Computed values

When Y3Cu3Sb4 (space group P1) (NM calculation) is calculated with r2SCAN+rVV10, the calculated electronic band gap is 0.00 eV.
When ilmenite-type potassium metaantimonate is calculated with r2SCAN+rVV10, the calculated electronic band gap is 3.62 eV.
When KCu2NbSe4 (space group Ama2) is calculated with HSE06 hybrid DFT, the calculated electronic band gap is 2.22 eV.
When K3In2Te4 (space group Pnnm) is calculated with HSE06 hybrid DFT, the calculated electronic band gap is 0.00 eV.
When Tm3CdN (space group Pm-3m) is calculated with HSE06 hybrid DFT (remark: 4f levels left out), the calculated electronic band gap is 0.00 eV.
When Ga2GeBr8 (space group C2/m) is calculated with HSE06 hybrid DFT, the calculated electronic band gap is 3.50 eV.
When Sc3Ir2Cu (space group P-3m1) is calculated with r2SCAN meta-GGA, the calculated electronic band gap is 0.00 eV.
When Zn16VW7O32 (space group C2) is calculated with r2SCANh, the calculated electronic band gap is 0.00 eV.
When Ca4TeS3 (space group I4/mmm) is calculated with HSE06 hybrid DFT, the calculated electronic band gap is 3.01 eV.
When Ba2La4CuPtO10 (space group Cmmm) is calculated with HSE06 hybrid DFT, the calculated electronic band gap is 3.33 eV.
When SrCa7Zr12O32 (space group Cm) is calculated with HSE06 hybrid DFT, the calculated electronic band gap is 5.41 eV.
When Mg2RhSi2 (space group C2/m) is calculated with r2SCAN meta-GGA, the calculated electronic band gap is 0.00 eV.
We ran r2SCAN meta-GGA on Fe3GaAl2 (space group P63/mmc) and found that its calculated electronic band gap is 0.00 eV.
We ran HSE06 hybrid DFT on Cu4SnP10 (space group R3m) and found that its calculated electronic band gap is 1.04 eV.
When Mg15ZnW8O40 (space group Cm) is calculated with r2SCANh, the calculated electronic band gap is 3.70 eV.
We ran HSE06 hybrid DFT on Sc4ZrN4 (space group I4/m) and found that its calculated electronic band gap is 0.00 eV.
We ran HSE06 hybrid DFT on TlAl16Sb15O48 (space group R3) and found that its calculated electronic band gap is 2.52 eV.
When layered hexagonal MgMoN2 is calculated with evGW0, the calculated electronic band gap is 1.34 eV.
When Pd7MoSe16 (space group R-3) is calculated with HSE06 hybrid DFT, the calculated electronic band gap is 0.00 eV.
We ran HSE06 hybrid DFT on Ag2CdSnSe3S (space group P1) and found that its calculated electronic band gap is 1.04 eV.
We ran rev-vdW-DF2 on Nb3Te2 (space group I4/mmm) and found that its calculated electronic band gap is 0.00 eV.
We ran r2SCAN+rVV10 on PtRu11O48 (space group C2) and found that its calculated electronic band gap is 1.06 eV.
We ran HSE06 hybrid DFT on MnAu3(IO3)6 (space group P-1) and found that its calculated electronic band gap is 1.38 eV.
When Er2MgSe4 (space group Pnma) is calculated with HSE06 hybrid DFT (remark: 4f levels left out), the calculated electronic band gap is 2.89 eV.